Simulation summary

We ran rev-vdW-DF2 on the reaction AlH3(N(CH3)3)* → AlH2(N(CH3)3)* + H* on Al/Ni-terminated NiAl(110) precovered with 12.8 Al per nm² (simulation cell of 0.94 nm² in the surface plane) and found that its Al-H distance in the transition state (breaking bond) is 2.15 Å, its magnitude of the transition state's imaginary frequency (rigid slab) is 201 cm-1 and its zero-point correction to the forward barrier is -0.08 eV.